Computed values

Compound; Space group; System; Theory; Result
InAl2NAs2; Immm; -; DFT-LDA; lowest optical phonon frequency at Γ (imaginary shown as negative) 68.79 cm^-1
Cs2H2FI3; Fmm2; -; PET-MAD-S 1.6+D3(BJ) (machine-learned potential); lowest optical phonon frequency at Γ (imaginary shown as negative) -36.77 cm^-1
In5Al2As4P3; R3m; +6.75% shear strain between [1-100] and [0001]; r2SCAN meta-GGA; lowest optical phonon frequency at Γ (imaginary shown as negative) 27.45 cm^-1
HgZnSeTe; R3m; -; DFT (PBEsol); "lowest optical phonon frequency at Γ (imaginary shown as negative) 25.94 cm^-1; average κ_L at 300 K 0.868 W/mK; in-plane (⊥ c) lattice thermal conductivity at 300 K 0.999 W/mK; c-axis lattice thermal conductivity at 300 K 0.605 W/mK; average lattice thermal conductivity of the isotopically pure crystal at 300 K 0.873 W/mK"